We ran GGA-PBEsol on an added Cl atom in TiSi2 (titanium disilicide) (Fddd) (on the Si sublattice, displacing the host Si, axes ordered a < b < c) (remark: not checked against measurements; a lower pair with a displaced host atom isn't counted; may not be converged with the cell's size) and found that its formation energy relative to the most stable Cl site in the extreme Ti-rich limit, where a native defect has zero formation energy is 3.43 eV, its formation energy relative to the most stable Cl site in the extreme Si-rich limit, where a native defect has zero formation energy is 1.77 eV and its formation energy relative to the most stable Cl site, at the midpoint of the chemical potential range is 2.55 eV.